{"formula": "orthorhombic NaCsSi2O5", "sg": "Pna21, No. 33", "xc": "DFT (r2SCAN)", "E_f [eV atom⁻¹]": -2.74}